{"compound": "perovskite-type BaZrO3", "system": "I4/mcm film in (001) orientation, strained 0% along both in-plane directions, a ≤ b in the pseudocubic basis", "method": "r2SCAN+rVV10", "remark": "not checked against measurements; its symmetry isn't settled", "cell length a [Å]": 4.194, "lattice parameter b [Å]": 4.194, "length of lattice vector c [Å]": 4.196, "V/Z [Å3]": 73.81, "⟨B–X–B⟩ angle (B = octahedral cation, X = bridging anion) [°]": 176.8}
{"compound": "TaPt3", "space_group": "Pmmn", "system": "r2SCAN structure, axes a < c < b", "method": "HSE06", "ρ₀λ product along a (constant mean free path approximation) [×10⁻¹⁶ Ω m²]": 13.6, "ρλ along the b axis at constant λ [×10⁻¹⁶ Ω m²]": 13.4, "resistivity–mean free path product for transport along c, constant-λ approximation [×10⁻¹⁶ Ω m²]": 33.3, "resistivity × mean free path (constant MFP, based on direction-averaged conductivity) [×10⁻¹⁶ Ω m²]": 16.8}
{"compound": "reaction Rh(hfac)* + H* → Rh* + Hhfac* on Rh(211)", "system": "Hhfac: hexafluoroacetylacetone (enol), hfac: hexafluoroacetylacetonate", "method": "RPBE//rev-vdW-DF2", "remark": "this method puts whole depositions too far uphill", "surface reaction energy ΔE, each adsorbate in its own cell [eV]": 0.21}
{"compound": "theta-aluminum(III) oxide", "space_group": "C2/m, No. 12", "system": "O vacancy, charge state -1, total spin 1/2, O site with CN = 3 (avg. O–Al 1.79 Å), point group ≈ Cs", "method": "PBEsol on HSE06 geometries", "spin population summed over all Al atoms [electrons]": 0.63, "spin population summed over all O atoms [electrons]": 0.37}
{"compound": "antipolar o-Hf0.5Zr0.5O2 (Pbca) with 3.12% Mg cation substitution compensated by 1.56% vacancies on the O sublattice", "system": "εxx = εyy = -2% referred to the polar phase's (001) plane, this phase's own lowest-energy orientation, one SQS realization, Zr16Hf15MgO63", "method": "HSE06 on r2SCAN+rVV10 geometries", "remark": "not checked against measurements", "offset of the highest occupied level from that of the polar Pca2_1 film, aligned at the anions [eV]": -0.16, "E_CBM − E_CBM(polar Pca21 film), aligned at the anions [eV]": 0.01}
{"compound": "an antiparallel bilayer of PtSe2 sliding from AbC AcB to AbC BaC stacking", "system": "at -4% biaxial strain, sites lettered from the bottom, anions in capitals", "method": "r2SCAN+rVV10", "remark": "not checked against measurements", "lattice constant (fixed at the monolayer value under this strain) [Å]": 3.540, "electrostatic potential step change (top − bottom, in vacuum) [mV]": -128.1, "2D switchable OOP polarization (half the absolute change in dipole moment per area) [pC/m]": 0.567, "interlayer BE [meV/Å²]": 19.51, "interlayer sliding barrier [meV per unit cell]": 17.54, "lateral sliding barrier divided by the in-plane cell area [meV/Å²]": 1.616}
{"compound": "Si at the Σ5 (001) twist grain boundary in bcc Mo", "system": "substituting for Mo, 1.01 solute atoms per nm²", "method": "r2SCAN + Landauer transport", "remark": "this method missed its lab check on pure metals' clean boundaries; may not be converged", "solute-induced increase in specific grain boundary resistance [fΩ m²]": 0.020, "area-normalized resistance [fΩ m²]": 1.14, "average electron reflection coefficient [%]": 58.4, "G/A (Landauer) [×10¹⁵ S/m²]": 0.5137}
{"compound": "MeCHO adsorbed on Ru(0001), with a full layer of H in fcc hollows", "system": "coverage 0.99 per nm², reacted: C2H5O (with H from the surface, on Ru)", "method": "rev-vdW-DF2", "remark": "not checked against measurements; other products may be lower", "reactive chemisorption energy, gas-phase reference (negative = exothermic) [eV]": -0.91}
{"compound": "Si(100) (2×1) reconstructed surface with every dimer atom capped by one H", "system": "reaction Mo(NMe2)4 → Mo(NMe2)3* + NMe2* (opening one of the surface's Si-Si bonds; Mo(NMe2)4 = tetrakis(dimethylamido)molybdenum), supercell area of 1.18 nm²", "method": "rev-vdW-DF2//r2SCAN+rVV10", "remark": "r2SCAN+rVV10 missed its lab check on barriers; a higher saddle may lie on the way; a structure isn't fully relaxed; an unconfirmed saddle", "apparent barrier (transition state vs. separated reactants) [eV]": 0.32}
{"compound": "P4mm BaTiO3(001) ferroelectric capacitor with RuO2-terminated SrRuO3(001) top and bottom electrodes in short circuit", "system": "monodomain ferroelectric of 17 cation planes with BaO terminations, biaxially strained by -3%, cubic-perovskite-type SrRuO3 epitaxially strained to it, atomically sharp interfaces, planes counted from the interface with negative bound polarization charge", "method": "r2SCAN+rVV10", "remark": "not checked against measurements", "layer-resolved out-of-plane cation–anion polar shift (cation layer 13) [Å]": 0.18, "layer-resolved out-of-plane cation–anion polar shift (cation layer 14) [Å]": 0.19, "layer-resolved out-of-plane cation–anion polar shift (cation layer 15) [Å]": 0.17, "layer-resolved out-of-plane cation–anion polar shift (cation layer 16) [Å]": 0.18, "layer-resolved out-of-plane cation–anion polar shift (cation layer 17) [Å]": 0.18}
{"compound": "zincite (zinc monoxide)", "system": "pair made of the Zn vacancy and a N-on-O substitution, charge +1, spin 1, about C1 symmetry, nucleus: Zn with 3 O at 1.93 to 1.96 Å and 1 N at 2.19 Å, 2.19 Å from the atom with the most spin", "method": "PBEsol on HSE06 geometries", "remark": "the isotropic part lacks core polarization", "isotropic hyperfine coupling constant of ⁶⁷Zn [MHz]": 24.7, "b(⁶⁷Zn) (hyperfine convention A∥ = a + 2b) [MHz]": 2.84}
{"compound": "aqueous conversion of [Zn(C2H2N3)(H2O)5]⁺ (octahedral, singlet, ligand bound by 1 ring N) to [Zn(C2H3N3)(OH)(H2O)3]⁺ (trigonal bipyramidal, singlet, ligand bound by 1 ring N, protonated at ring N)", "system": "balanced by liquid water; ligand, in any protonation state: 1,2,3-triazole", "method": "LC-ωPBE-D3(BJ)/SMD//B3LYP-D4 with no outer waters", "remark": "not checked against measurements", "standard Gibbs energy difference (products − reactants) at 25 °C [kJ/mol]": 7.2}